First-principles data

HSE06 on r²SCAN geometries run on a-InZnO (In:Zn = 1:2), O atom (bonded to 2 In and 2 Zn; 3.47 Å from the defect) at an O vacancy (charge +2; the missing O was bonded to 2 In and 2 Zn; nearest metals Zn at 2.2 Å, In at 2.5 Å, In at 2.6 Å, Zn at 2.7 Å and Zn at 3.1 Å) (remark: such values missed their lab check; a learned potential made the glass) finished: oxygen-17 quadrupolar coupling C_Q = -4.07 MHz
DFT (LDA) run on CuInP2S6-type monolayer of CuBiP2S6 at the transition state of uniform reversal with its dipole like the polar form's, dipole aligned upward, vertical external field D/ε0, field positive when up, atoms frozen (remark: not checked against measurements) finished: energy relative to its polar form at 2 V/nm = 170.29 meV per 10-atom cell
RPBE on r²SCAN geometries run on trigonal Nb2N (niobium subnitride) [P-31m, trigonal], tin diffusion by exchange with a vacancy, Nb-site species + V_Nb pair, chemical-potential range cut off by elemental precipitation or spontaneous vacancies, stability against other compounds not imposed (remark: the same calculation in r2SCAN missed its lab check; diffusion in real samples may be far faster) finished: Ea for diffusion, equilibrium cv, Nb-rich = 5.38 eV, Ea for diffusion, equilibrium cv, N-rich = 4.16 eV
hybrid DFT (HSE06) run on 2H-tungsten(IV) selenide [P6_3/mmc, hexagonal], tantalum interstitial (remark: a lower state may be missing; spin-orbit coupling matters here, and is left out; less sure for a partly filled d or f shell; a charge may not be stable; this method missed its lab check) finished: (0/−2) transition level below the conduction band = 0.15 eV
PBEsol ΔSCF on r²SCAN+rVV10 geometries run on Ir(111), with a quarter layer of O in fcc hollows (2×2), C atom (bonded to H and 2 C; one of 2 alike) of intact adsorbed (1,3-cyclohexadiene)(methylcyclopentadienyl)iridium, coverage 0.98 per nm² (remark: not checked against measurements; partly dissociated, with a bond stretched by over 18%; a bond of the surface opens) finished: core-level C 1s binding-energy shift (relative to C bonded to H, 2 C and Ir in gaseous Ir(MeCp)(chd), C-C 1.42 to 1.43 Å, C-Ir 2.27 Å, after adding the adsorbate-free surface's work function) = -1.16 eV
BEEF-vdW on rev-vdW-DF2 geometries run on Mo(110) (clean surface), ordered monolayer of the carboxylic acid C12H22O2 (R-COOH → RCOO* + ½ H2, R = undec-10-enyl), packing density 4.09 molecules/nm², 2 per supercell (remark: this kind of calculation missed its lab check; such changes were mostly too negative; a carboxylate has bent over, and binds through its carbon too) finished: coating-induced work function change = -0.36 eV
transition-state theory on rev-vdW-DF2//r²SCAN+rVV10 run on β-Si3N4(0001) functionalized with 6.0 NH2 and 6.0 NH per square nanometer, reaction Ga-N-H* + TaCl5 → Ga-N-TaCl4* + HCl (next cycle's ligand exchange; following N-H* + GaMe3 → N-GaMe2* + CH4 and then N-GaMe2* + NH3 → N-GaMe(NH2)* + CH4 and then N-GaMe(NH2)* + NH3 → N-Ga(NH2)2* + CH4; the grafted Ga is bonded to one N and one NH2 of the surface), simulation cell of area 1.50 nm² (remark: r2SCAN+rVV10 missed its lab check on barriers; the products lie above the transition state) finished: log10 of the rate constant of crossing the barrier from an intermediate in s⁻¹, 100 °C = 5.9, log10 of the rate constant of crossing the barrier from an intermediate in s⁻¹, 200 °C = 7.7, log10 of the rate constant of crossing the barrier from an intermediate in s⁻¹, 300 °C = 8.8, log10 of the rate constant of crossing the barrier from an intermediate in s⁻¹, 400 °C = 9.7
RPBE + harmonic transition-state theory on rescaled r²SCAN geometries and vibrations run on cubic NiSi2 (nickel disilicide) [Fm-3m, cubic], fluorine diffusing interstitially, at 1 bar F2, assuming a dilute solution and no compound formation (remark: not checked against measurements) finished: log10 permeability in atoms/(m·s) at 100 °C = 6.8, log10 permeability in atoms/(m·s) at 400 °C = 12.0, log10 permeability in atoms/(m·s) at 800 °C = 14.5